Computed values

Compound & Space group & Theory & Remark & Electron effective mass [electron masses] \\
\hline
B$_{2}$InN$_{2}$P & I$\bar{4}$m2, no. 119 & vdW-DF2 & - & 0.20 \\
ordered Sr$_{0.5}$Ca$_{0.5}$S & R$\bar{3}$m, no. 166 & r²SCAN-L & - & 0.44 \\
Rb2LiIrBr6 & P-3m1 & HSE & - & 0.97 \\
CuO$_{4}$VZn & Cmcm, no. 63 & r²SCAN & doubtful & 4.72 \\
Hf$_{2}$Se$_{8}$SnZr & P3m1, no. 156 & rVV10 & doubtful: the gap is so narrow that the bands may be inverted & 0.50 \\
Hg2MoWO8 & C2 & r²SCAN & - & 0.81 \\
Ca3BPO3 & P63/mmc & GGA-PBEsol & - & 0.31 \\
Fr$_{2}$I$_{6}$InSc & Fm$\bar{3}$m, no. 225 & r²SCAN & doubtful & 2.29 \\
Cu$_{6}$TaTe$_{8}$V & P$\bar{4}$m2, no. 115 & HSE & - & 1.63 \\
Br$_{2}$HK & I4/mcm, no. 140 & GGA-PBEsol & - & 0.34 \\
B$_{2}$NP & R3m, no. 160 & LDA & - & 0.40 \\
Ga$_{2}$O$_{7}$Si$_{2}$ & Fd$\bar{3}$m, no. 227 & r²SCAN+rVV10 & - & 0.31 \\
BeCd$_{2}$Te$_{6}$Zn$_{3}$ & P3m1, no. 156 & GLLB-SC & - & 0.11 \\
Pb3S2Se & Cmcm & optB88-vdW & - & 0.14 \\
Sr2LuBiO6 & C2/m & MS0 & doubtful & 0.47 \\
I8BrCl3 & P1 & optB86b-vdW & - & 0.85 \\
GeNO$_{2}$Y & Imma, no. 74 & GGA-PBEsol & - & 0.74 \\
BaMo$_{2}$O$_{8}$Pb & I$\bar{4}$, no. 82 & r²SCAN & - & 1.34 \\
Ba2RuInO6 & Fm-3m & TASK & not the ground state & 1.80 \\
ordered ZnS$_{0.8}$Se$_{0.2}$ & R3m, no. 160 & PBEsol+D3 & - & 0.16 \\
Ba$_{2}$BiO$_{6}$Sc & R$\bar{3}$, no. 148 & HSE & doubtful & 0.53 \\
LiPdSiY & F$\bar{4}$3m, no. 216 & MVS & - & 0.44 \\
ordered KBa$_{0.5}$Sr$_{0.5}$I$_{3}$ & R3, no. 146 & LAK & - & 0.36 \\
ordered In$_{0.4}$Al$_{0.6}$P$_{0.6}$Sb$_{0.4}$ & R3m, no. 160 & HSE & doubtful & 0.14 \\